| formula | symmetry | case | functional | remark | result |
|---|---|---|---|---|---|
| amorphous Ga-Zn mixed oxide with a molar Ga-to-Zn ratio of 1:5 | - | Zn atom (bonded to 4 O; 3.24 Å from the defect) at interstitial H (charge -1; as H on metal; nearest metals Zn at 1.6 Å, Zn at 1.7 Å, Zn at 2.2 Å, Zn at 2.8 Å and Zn at 3.2 Å) | DFT-r2SCAN | not checked against measurements; a learned potential made the glass; usually not the lowest form at this charge; includes a lasting rearrangement of the glass; without the cell's charged background, about 0.2 eV higher per unit of positive charge; with the core hole its sign may differ | initial-state contribution to the Zn 1s binding energy shift from the average over Zn atoms in the defect-free film -0.30 eV; initial-state Zn 1s core-level binding energy shift relative to the same atom in the defect-free structure -0.08 eV |
| reaction Mo((CH3)3CN)2(N(CH3)2)2(g) + 2 SiH2I2(g) → MoSi2(s) + (CH3)3CNH2(g) + CH3C(CH2)CH3(g) + 2 CH3NCH2(g) + 1/2 H2(g) + 1/2 N2(g) + 4 HI(g) | - | - | ωB97M(2) with measured sublimation enthalpies and rev-vdW-DF2's formation energy of the solid | the same calculation in ωB97M-V missed its lab check | reaction enthalpy at 298 K 2.25 eV |
| Ti-doped polar orthorhombic HfO<sub>2</sub> (Pca2₁) with Ti on 12.5% of cation sites | - | (001) film, +2% biaxial strain, one Hf<sub>28</sub>Ti<sub>4</sub>O<sub>64</sub> SQS | r2SCAN+rVV10 | - | density ρ 9.599 g/cm^3; effective infrared-active mode frequency 254 1/cm |
| TiAl3-type TaGa<sub>3</sub> | - | geometry optimized at the r²SCAN level | PBEsol + Boltzmann transport with a constant mean free path | the same calculation in r2SCAN missed its lab check; the mean Hall coefficient's sign depends on the scattering that is assumed | ordinary R<sub>H</sub> (B ∥ a, B → 0, 295 K) -16.0 ×10⁻¹⁰ m³/C; ordinary weak-field Hall coefficient at 295 K with the field along the c axis (negative for electron-like carriers) 2.73 ×10⁻¹⁰ m³/C; orientationally averaged weak-field ordinary Hall coefficient at 295 K -9.74 ×10⁻¹⁰ m³/C |
| thermal ALD of Mo on Mo(321) from Mo(C6H6)2, then O3, then H2 | - | doses: 10 Pa for 2 s then 100 Pa for 10 s then 100 Pa for 10 s, with 5 s purges | a mean-field microkinetic model on RPBE//rev-vdW-DF2 (worse than guessing on published processes) | this model missed its lab check; every site acts as a step edge in the model; the precursor already loosens a ligand as it lands; the model has no sink for the precursor's carbon, so any that stays limits growth; saturation is unsure, as dense layers rebuild the surface; no growth of Mo, with solid Mo4O11 favoured; that may be false, as this functional puts deposition too far uphill; the lack of growth may be false, as a ligand can't leave in the model | net Mo gain per ALD cycle at a substrate temperature of 100 °C 0.00 atoms/nm²; net Mo gain per ALD cycle at a substrate temperature of 200 °C 0.00 atoms/nm²; net Mo gain per ALD cycle at a substrate temperature of 300 °C 0.00 atoms/nm² |
| first transition state in the aqueous cleavage of the Ge-Ge bond of GeH(GeH3)(SiH3)-GeH3 (a cluster model of SiGe) by OH⁻ | - | 3 further explicit waters, etchant at 1 mol/L, direct path with no adduct; at this point: Ge-O forms, Ge-Ge breaks and H transfer | ωB97M-V/SMD//B3LYP-D4 | - | Wiberg index of the scissile Ge–Ge bond to the leaving group 0.66; intrinsic atomic orbital (IAO) charge on the Ge center 0.26 e; IAO atomic charge on the departing Ge atom -0.05 e; Wiberg index of the developing Ge···O bond 0.33 |
| monoclinic hexavanadium tridecaoxide | C2/m | - | rev-vdW-DF2 | open d shells are described poorly without a U | shortest O-O interatomic distance 2.454 Å; minimum O-V distance 1.644 Å; shortest V-V interatomic distance 3.020 Å |
| wurtzite GaN doped with 41.7% Sc on the cation sites | - | (0001) film, -2% biaxial strain, Ga<sub>28</sub>Sc<sub>20</sub>N<sub>48</sub> SQS cell, homogeneous polarization switching via the h-BN-like structure | r2SCAN+rVV10 | - | average volume per cation in the transition-state structure 22.86 Å3; c/a ratio at the saddle point 1.515; calculated energy gap (at the transition state) 2.50 eV |
| reaction Mo(CH3C(CH2)(CH3)N)((CH3)3CN)(N(CH3)2)2* → Mo((CH3)3CN)(N(CH3)2)2* + CH3C(CH2)(CH3)N* on Si-terminated Mo3Si(110) | - | - | RPBE//rev-vdW-DF2 | - | barrier height from the adsorbed reactant to the transition state 1.35 eV |
| gaseous CFI | - | name: fluoroiodomethylene | ωB97M-V//ωB97X-D3(BJ) | - | energy change of the cation on relaxation from the neutral geometry -0.58 eV; E(anion, optimized) − E(anion, neutral geometry) -0.44 eV |
| •Si≡C3 center with H added close to the SiO<sub>2</sub>/4H-SiC{0001} interface | - | 0.8 Å from the SiO<sub>2</sub>/4H-SiC(0001) Si-face interface (interface 1), on the 4H-SiC side | DFT-r2SCAN | one site in one model; a lower structure may be missing; the same calculation in HSE06 missed its lab check | energy released on binding a free H atom, with the defect in charge state 0 both before and after 3.64 eV; H binding energy E<sub>b</sub> (vs. free atom, positive = bound, E<sub>F</sub> at the 4H-SiC VBM) 2.38 eV; binding energy relative to an isolated H atom with the Fermi level at midgap of 4H-SiC (positive = bound) 3.64 eV; H binding energy E<sub>b</sub> (free-atom reference, positive if bound, E<sub>F</sub> at the 4H-SiC CBM) 3.64 eV |
| pseudomorphic Au on Ta(110) | - | - | rev-vdW-DF2 | the same calculation in r2SCAN+rVV10 missed its lab check on wetting | layer 1 addition energy per atom, relative to the equilibrium bulk metal (negative: wets) -0.79 eV; ΔE per atom for adding monolayer 2 from unstrained bulk metal -0.16 eV; ΔE per atom for adding monolayer 3 from unstrained bulk metal 0.07 eV; difference in surface energy between the 1 ML-covered and clean substrate, film atoms referenced to the bulk metal -1.65 J m-2; −E<sub>ads</sub> per atom for the first monolayer, relative to free atoms (positive = bound) 4.16 eV; overlayer-to-subsurface energy difference per atom, E<sub>sub</sub> − E<sub>surf</sub>, for the first ML capped by one substrate layer 1.09 eV |
| Mo substituting for Ta in amorphous Ta<sub>36</sub>Si<sub>14</sub>N<sub>50</sub> | - | site-averaged | DFT-r2SCAN | not checked against measurements; a learned potential made the glass; the electronic state varies in some hops; only 1 site gave a value; sites were chosen for an easy hop of the host's atom | migration barrier into a neighboring Ta vacancy 1.18 eV; vacancy-mechanism activation energy referenced to Ta self-diffusion, ΔE<sub>m</sub> − E<sub>b</sub> with E<sub>b</sub> positive for attraction 1.00 eV |
| hydroxylated wurtzite ZnO(0001), with 5.6 bridging OH per nm² | - | C atom (in CH3; bonded to 3 H, and to Zn of the surface) of reacted GaMe3 (split into C2H6Ga (on O) and CH3 (on Zn)), coverage 0.92 per nm² | r2SCAN ΔSCF on r2SCAN+rVV10 geometries | its lab check passed, but had no case like this; the slab has an unscreened polarization field; the slab's own field lowers the top's lines by roughly 0.2 eV against the substrate's; other products may be lower | C 1s core-level binding energy (CLBE, from the surface's pre-adsorption vacuum level, aligned to one measured peak) 286.53 eV |
| clean In<sub>2</sub>O<sub>3</sub>(111) surface of the bixbyite phase | - | reaction In* + NbCl5(g) → [1 Nb in In's place, with 2 Cl adsorbed]* + InCl3(g) at a top In atom (originally bonded to 5 O), 1.78 nm² surface cell | rev-vdW-DF2//r2SCAN+rVV10 | not checked against measurements | calculated reaction energy of the conversion reaction -3.57 eV |
| O-covered TiN(111) (1 ML O in the sites the next N layer would occupy), 1/3 of the O carrying H | - | reaction O-H* + MoCp2H2 → O-MoH2(C5H5)* + CpH (MoCp2H2 = bis(cyclopentadienyl)dihydridomolybdenum), 0.93 nm² supercell | optB88-vdW//r2SCAN+rVV10 | not checked against measurements | reaction energy from the separated reactants to the separated products 0.32 eV |
| gas-phase ligand exchange Pt(MeCp)(CH3)3 + SiH2Cl2 → Pt(MeCp)(CH3)2Cl + SiH2ClCH3 | - | - | ωB97X-D3(BJ) | - | interatomic distance R(Pt-Cl) of the newly created bond in the first product 2.32 Å; Mayer bond index for the Pt-Cl bond formed in the first product 0.79; Hirshfeld partial charge on the Pt atom of the first product 0.49 e; interatomic distance R(Si-C) of the newly created bond in the second product 1.86 Å; Mayer's bond order for the new silicon-carbon bond in the second-listed product 1.13; Si Hirshfeld charge (product 2) 0.35 e |
| the fcc Rh(111) / 4 atomic planes of rock-salt TaN(001) / fcc Rh(111) junction | - | listed from the bottom up, matched at 15:10:15 surface cells, strained by up to 2.2%, each crystal's close-packed rows turned from the last one's by 4° then 4°, the two leads twinned | PBEsol + Landauer transport | the same calculation in r2SCAN missed its lab check on sharp joins of pure metals; an idealized interface | Sharvin-corrected specific resistance 4.40 fΩ m²; ⟨R⟩, average electron reflection probability 90.6 %; ballistic Landauer conductance per unit area 0.2057 ×10¹⁵ S/m² |
| amorphous In-Ga-Zn-O (In:Ga:Zn = 4:1:1) | - | O atom (bonded to 4 In; 3.42 Å from the defect) at an O vacancy holding one H (charge -1; as H on metal; the missing O was bonded to 2 In and 1 Ga; nearest metals In at 1.7 Å, In at 1.8 Å, In at 2.1 Å, In at 3.0 Å and In at 3.6 Å) | DFT-r2SCAN | not checked against measurements; a learned potential made the glass; it may ionize in a larger cell; metals trap two of the electrons, and in HSE06 such forms are almost never as stable as charge +1; without the cell's charged background, about 0.2 eV higher per unit of positive charge; with the core hole its sign may differ | initial-state contribution to the O 1s binding energy shift from the average over O atoms in the defect-free film 0.23 eV; initial-state O 1s core-level binding energy shift relative to the same atom in the defect-free structure -0.21 eV |
| the reaction Co(iPr-dad)2(g) + Al(C2H5)3(g) → CoAl(s) + 9 C2H4(g) + 4 HCN(g) + 7/2 H2(g) | - | iPr-dad: 1,4-diisopropyl-1,4-diazabutadiene | ωB97M(2) with measured sublimation enthalpies and rev-vdW-DF2's formation energy of the solid | the same calculation in ωB97M-V missed its lab check | reaction enthalpy at 298 K 10.51 eV |
| wurtzite GaN with 8.33% Mg and 4.17% Nb on the cation sublattice | - | zero external stress, single Ga<sub>42</sub>Mg<sub>4</sub>Nb<sub>2</sub>N<sub>48</sub> SQS cell, lowest-lying free (unconstrained) switching path found, 48-f.u. cell | r2SCAN+rVV10 | - | average volume per cation in the transition-state structure 23.59 Å3; c/a ratio at the saddle point 1.630; calculated energy gap (at the transition state) 1.95 eV |
| the aqueous cleavage of the Si-O bond of Si(OH)3-OSi(OH)F2 (a cluster model of SiO2) by HF | - | 3 further explicit waters, etchant at 1 mol/L, associative path | r2SCAN-D4/SMD//B3LYP-D4 | this method missed its lab check; the change with temperature is unreliable | decadic logarithm of the Eyring–Polanyi rate per bond in s⁻¹ at 80 °C with etchant at 1 mol dm⁻³ 7.0 |
| bare (101) surface of anatase TiO<sub>2</sub> | - | ordered monolayer of the amine C12H27N (R-NH2 → RNH2*, R = dodecyl), molecules packed at 3.45 per nm², 2 to a cell | rev-vdW-DF2 | not checked against measurements | energy of reaction per attached molecule starting from the unfunctionalised substrate and the gas (negative if downhill) -2.09 eV; ΔE<sub>rxn</sub> per unit area (vs uncoated surface + gas, negative if exothermic) -7.2 eV/nm² |
| pre-reaction complex of the gas-phase protolysis TiI4 + (CH3)2NNH2 → Ti(CH3N(CH3)NH)I3 + HI | - | 2S+1 = 1 | ωB97X-D3(BJ) | - | entropy difference ΔS vs. free reactants (298 K, 1 bar) -177.8 J/(mol K); net charge of the first reactant fragment from Hirshfeld population analysis -0.41 e |
| H/Si<sub>0.5</sub>Ge<sub>0.5</sub>(100)-(2×1) with two H per dimer, one on each atom | - | C atom (in C5H9O2; bonded to 2 C and O) of reacted acetylacetone (enol) (turned into C5H9O2 (with H from the slab, on Si)), θ = 0.82 nm⁻² | r2SCAN ΔSCF on r2SCAN+rVV10 geometries | not checked against measurements; one random arrangement of the alloy; other products may be lower | E<sub>B</sub>(C 1s) − E<sub>B</sub>(C 1s of Hacac gas, site bonded to O and 2 C with heavy atoms at 1.25, 1.43 and 1.50 Å) -2.20 eV; initial-state part of the C 1s shift (relative to C bonded to O and 2 C in gaseous Hacac, 1.25, 1.43 and 1.50 Å from its heavy neighbours) -0.65 eV; final-state (screening) part of the C 1s shift (relative to C bonded to O and 2 C in gaseous Hacac, 1.25, 1.43 and 1.50 Å from its heavy neighbours) -1.55 eV |
| single Pt atom on freestanding 1T-PtSe<sub>2</sub> monolayer with one Se vacancy in the top Se layer | - | adsorption minimum, atom coming from beneath the sheet | r2SCAN+rVV10 | this method missed its lab check | out-of-plane position relative to the sheet center plane -2.32 Å |
| dried a-SiO<sub>2</sub> slab with a free OH coverage of 1.4 nm⁻² and strained Si exposed at the surface | - | C atom (in C3H6O; bonded to O and 2 C, and to O of the surface) of reacted acetone (inserted into a surface Si-O bond), θ = 0.69 nm⁻² | PBEsol ΔSCF on r2SCAN+rVV10 geometries | its lab check passed, but had no case like this; one small patch, and a learned potential made the glass; the surface is metastable, as it has a lower form; other products may be lower | C 1s core-level binding energy (CLBE, from the surface's pre-adsorption vacuum level, aligned to one measured peak) 294.08 eV |
| a shorted capacitor of monoclinic (P21/c) HfO2 (001) between Mo(110) electrodes | - | 8 cation planes thick, clamped to the polar phase's lattice, twofold axis a along the polar phase's long axis, bcc Mo strained to fit the film, abrupt single-domain model, planes counted from an interface, mean of both sides | r2SCAN+rVV10 | not checked against measurements | PDOS of cation plane 1 at the Fermi level 0.10 per eV per cation; PDOS of cation plane 2 at the Fermi level 0.0042 per eV per cation; PDOS of cation plane 3 at the Fermi level 0.00028 per eV per cation; PDOS of cation plane 4 at the Fermi level 1.9e-05 per eV per cation |
| antipolar o-ZrO<sub>2</sub> (Pbca) with 9.38% Cd cation substitution compensated by 4.69% vacancies on the O sublattice | - | relaxed lattice parameters and positions (zero stress), one Zr<sub>29</sub>Cd<sub>3</sub>O<sub>61</sub> SQS, no configurational averaging | HSE06 on r2SCAN+rVV10 geometries | not checked against measurements | calculated energy gap (counting any defect levels) 4.70 eV |
| dissociation of adsorbed NH<sub>3</sub> into adsorbed NH<sub>2</sub> and H on Ru(0001) with 1.3 preadsorbed Cp ligands per nm² | - | surface cell area 1.59 nm² | RPBE//rev-vdW-DF2 | - | barrier height from the adsorbed reactant to the transition state 1.29 eV; reverse activation barrier from the separately adsorbed products 1.39 eV |
| gas-phase dissociative ionization e⁻ + HfCl4(NHMe2) → HfCl3(NHMe2)⁺ + Cl + 2 e⁻ | - | - | r2SCAN-D4//ωB97X-D3(BJ) | not checked against measurements | E<sub>th</sub> (thermochemical, 0 K) 10.65 eV |
| the reaction CH3CO* + O* → CH2CO* + OH* on Ni(111) | - | - | RPBE//rev-vdW-DF2 | not checked against measurements | energy change of the surface reaction, each species adsorbed on its own 0.61 eV |